Calculated properties

formula; symmetry; system; theory; remark; result
NiZrGeAs; P4/nmm; (100) surface, 7.4 Å film; GAM; doubtful: it includes the strain energy of another functional's geometry; surface energy γ 1.36 J/m^2
ordered K₁.₇₅Na₀.₂₅O; Imm2; -; HSE06; -; calculated E_gap 1.89 eV
CsLiZrF₆; P312; -; PBEsol; -; ε(0) 6.3
La4YSn3; I4/mcm; -; PBEsol; -; "c33 79.38 GPa; c44 17.98 GPa; Poisson's ratio (Hill) 0.304; polycrystalline longitudinal sound velocity 3.586 km s⁻¹; polycrystalline transverse sound velocity 1.902 km s⁻¹; θ_D from the mean sound velocity 203.6 K"